First-principles data

formula, case, theory, remark, "P_min, lowest principal value of the elastic dipole tensor P_ij (P > 0 for expansion) [eV]", intermediate eigenvalue of the elastic dipole tensor (positive for lattice expansion) [eV], "elastic dipole tensor, max. principal value (> 0 for expansion) [eV]"
MnP-type NiSi, Y_Ni defect, PBEsol, not checked against measurements, 13.4, 23.2, 34.7